Rh4BaB4 [P42/n] by DFT (r2SCAN) => electronic density of states at the Fermi level N(EF) 0.52 per eV per atom
RhCeRbS3 [P21/m] by r2SCAN+rVV10 => electronic density of states at the Fermi level N(EF) 0.47 per eV per atom
NiGeTe4 [P2/m] by r2SCAN+rVV10 => electronic density of states at the Fermi level N(EF) 0.58 per eV per atom
Ag4Cu3 [I4mm] by DFT (r2SCAN) => electronic density of states at the Fermi level N(EF) 0.27 per eV per atom
GaRh4Mn2Ge [R-3m] by DFT (r2SCAN) => electronic density of states at the Fermi level N(EF) 0.14 per eV per atom
VPd9Ga2 [P4/mmm] by DFT (r2SCAN) => electronic density of states at the Fermi level N(EF) 0.70 per eV per atom
InAuHfMg [P4mm] by DFT (r2SCAN) => electronic density of states at the Fermi level N(EF) 0.47 per eV per atom
Pd3YP2 [C2/m] by DFT (r2SCAN) => electronic density of states at the Fermi level N(EF) 0.34 per eV per atom